Simulation summary

Formula; Symmetry; System; Functional; Remark; Electron affinity [eV]
P2S7; P21/c; (110) surface, ending in S (out of PS) over S, S, P (out of PS) and S, from the bulk band edges; HSE06; -; 3.94
LiSrP; P63/mmc; (10-10) face, outermost layer Li (out of LiP), subsurface P (out of LiP) and 2 Sr, from the bulk band edges; r2SCAN; -; 1.37
CdZn2Se3; Cc; (33-1) face, outermost layer CdZn2Se3, subsurface CdZn2Se3, from the bulk band edges; r²SCAN+rVV10; -; 4.41
C26H20N4O18Tb2; P-1; (1-10) surface, ending in H (out of C2H2O) over H, O (out of CO), H (out of CH), H (out of HO), O (out of HO), C (out of CH), C (out of CO), O, C2HO (out of C2H2O) and C, from the bulk band edges; HSE06; 4f levels left out; 3.01